Calculated properties

InGaAlP<sub>3</sub> (Cm), uniaxially strained by -4.5% along [010] by RPBE -> hole effective mass (harmonic mean over directions) 0.265 m₀
CaZrO<sub>3</sub> (Pnma) by r2SCAN -> hole effective mass (harmonic mean over directions) 1.610 m₀
NaLi<sub>2</sub>F<sub>3</sub> (P2/m), -0.5% (010) biaxial strain by PBEsol (remark: doubtful) -> hole effective mass (harmonic mean over directions) 2.507 m₀
GaAl<sub>2</sub>P<sub>2</sub>As (Imm2) by PBE -> hole effective mass (harmonic mean over directions) 0.258 m₀
SiSn<sub>2</sub>GeO<sub>8</sub> (Cmm2) by LDA -> hole effective mass (harmonic mean over directions) 1.425 m₀
2H delafossite AgAlO<sub>2</sub>, +0.5% (0001) biaxial strain by r2SCAN (remark: doubtful) -> hole effective mass (harmonic mean over directions) 2.250 m₀
MgGeO<sub>2</sub> (P4/nmm) by rVV10 -> hole effective mass (harmonic mean over directions) 1.156 m₀
La<sub>2</sub>Ti<sub>2</sub>O<sub>7</sub> (Cmc2<sub>1</sub>), +1.2% shear deformation between [010] and [100] by r2SCAN+SOC (remark: doubtful) -> hole effective mass (harmonic mean over directions) 3.542 m₀